With HSE06, we obtain for MgCdGe2P4 in I-4 an a-axis lattice thermal conductivity at 300 K (BTE, HSE06) of 14.79 W/mK, a lattice thermal conductivity along the b axis at 300 K from the Boltzmann transport equation with HSE06 of 14.79 W/mK, a κL,c (300 K, BTE, HSE06) of 14.11 W/mK, a κ-weighted median phonon MFP (HSE06, BTE, 300 K) of 318.6 nm, an isotopically pure mean κL at 300 K (HSE06, BTE) of 15.24 W/mK and a four-phonon scattering fraction for heat-carrying phonons at 300 K (BTE, HSE06) of 8.6 %.

With HSE06, we obtain for Ag2ZnSnS4 in I-42m an a-axis lattice thermal conductivity at 300 K (BTE, HSE06) of 2.23 W/mK, a lattice thermal conductivity along the b axis at 300 K from the Boltzmann transport equation with HSE06 of 2.23 W/mK, a κL,c (300 K, BTE, HSE06) of 1.67 W/mK, a κ-weighted median phonon MFP (HSE06, BTE, 300 K) of 21.1 nm, an isotopically pure mean κL at 300 K (HSE06, BTE) of 2.06 W/mK and a four-phonon scattering fraction for heat-carrying phonons at 300 K (BTE, HSE06) of 30.6 %.